compound; space group; functional; largest ωLO among the polar modes [cm-1]
AgO3Se; No. 12; r2SCAN+rVV10 and HSE06; 821
C2H7GdO8S; No. 2; r2SCAN+rVV10 and HSE06; 3601